Calculated properties

Calculations on trigonal iron thiogallate (FeGa$_{2}$S$_{4}$) (P$\bar{3}$m1) with vdW-DF-cx yield a D$_{calc}$ of 4.16 g/cm3 and an E$_{compound}$ − E$_{competing}$ phases of 68 meV atom⁻¹.
With DFT (PBEsol), we obtain for CaFe2P2 (I4/mmm) a D$_{calc}$ of 5.13 g/cm3, an E$_{compound}$ − E$_{competing}$ phases of -106 meV atom⁻¹ and a DOS(E$_{F}$) of 0.38 per eV per atom.
With DFT (r2SCAN), we obtain for Ba7MgGa32O56 (C2) a D$_{calc}$ of 4.85 g/cm3, an E$_{compound}$ − E$_{competing}$ phases of 47 meV atom⁻¹ and a cohesive energy E$_{c}$ of 5.03 eV per atom.
With r²SCANh, we obtain for triclinic PdHg$_{7}$Ag$_{16}$Ge$_{8}$S$_{32}$ (P1) a D$_{calc}$ of 5.49 g/cm3 and an E$_{compound}$ − E$_{competing}$ phases of 19 meV atom⁻¹.
Calculations on orthorhombic Rb$_{2}$Se$_{3}$ (Cmc2$_{1}$) with r²SCAN+rVV10 yield a D$_{calc}$ of 4.10 g/cm3, an E$_{compound}$ − E$_{competing}$ phases of -39 meV atom⁻¹ and a cohesive energy E$_{c}$ of 2.92 eV per atom.
Calculations on cubic Fe$_{4}$NbMg (F$\bar{4}$3m) with DFT (r2SCAN) yield a D$_{calc}$ of 7.00 g/cm3, an E$_{compound}$ − E$_{competing}$ phases of 38 meV atom⁻¹, a cohesive energy E$_{c}$ of 4.44 eV per atom and a DOS(E$_{F}$) of 0.33 per eV per atom.
Calculations on tetragonal CdMg$_{2}$Ca$_{6}$ (P4$_{2}$/mnm) with r²SCAN+rVV10 yield a D$_{calc}$ of 2.18 g/cm3, an E$_{compound}$ − E$_{competing}$ phases of 12 meV atom⁻¹, a cohesive energy E$_{c}$ of 2.14 eV per atom and a DOS(E$_{F}$) of 0.73 per eV per atom.
With DFT (r2SCAN), we obtain for tetragonal Ta$_{2}$Ti (I4/mmm) a D$_{calc}$ of 12.70 g/cm3, an E$_{compound}$ − E$_{competing}$ phases of 88 meV atom⁻¹ and a DOS(E$_{F}$) of 1.49 per eV per atom.
Calculations on B2 BeTi with DFT (PBEsol) yield a D$_{calc}$ of 3.85 g/cm3, an E$_{compound}$ − E$_{competing}$ phases of -1 meV atom⁻¹ and a DOS(E$_{F}$) of 0.22 per eV per atom.
With r²SCAN+rVV10, we obtain for Er2CoGe6 (Amm2) a D$_{calc}$ of 8.28 g/cm3, an E$_{compound}$ − E$_{competing}$ phases of 34 meV atom⁻¹ and a DOS(E$_{F}$) of 0.41 per eV per atom.
Calculations on In3AsSe6 (P-1) with r²SCAN+rVV10 yield a D$_{calc}$ of 5.44 g/cm3, an E$_{compound}$ − E$_{competing}$ phases of 35 meV atom⁻¹ and a cohesive energy E$_{c}$ of 3.23 eV per atom.
Calculations on FeCo7 (Im-3m) with DFT (PBEsol) yield a D$_{calc}$ of 9.12 g/cm3, an E$_{compound}$ − E$_{competing}$ phases of 88 meV atom⁻¹ and a DOS(E$_{F}$) of 1.45 per eV per atom.
When VOCl (Pmmn) is measured, the density is 3.44 g/cm³ (FeOCl type, 298 K, pycnometer). Calculations on orthorhombic vanadium oxymonochloride (VOCl) (Pmmn) with r²SCAN+U+rVV10 yield a D$_{calc}$ of 3.46 g/cm3 and an E$_{compound}$ − E$_{competing}$ phases of -27 meV atom⁻¹.
Calculations on orthorhombic AlNbHf$_{2}$ (Cmcm) with DFT (r2SCAN) yield a D$_{calc}$ of 10.26 g/cm3, an E$_{compound}$ − E$_{competing}$ phases of 25 meV atom⁻¹, a cohesive energy E$_{c}$ of 5.93 eV per atom and a DOS(E$_{F}$) of 0.67 per eV per atom.
With optB86b-vdW, we obtain for rhombohedral InYSe$_{3}$ (R3m) a D$_{calc}$ of 5.11 g/cm3 and an E$_{compound}$ − E$_{competing}$ phases of 31 meV atom⁻¹.
With r²SCAN+rVV10, we obtain for Cd2ZnS3 (Cmc21) a D$_{calc}$ of 4.66 g/cm3, an E$_{compound}$ − E$_{competing}$ phases of 3 meV atom⁻¹ and a cohesive energy E$_{c}$ of 3.09 eV per atom.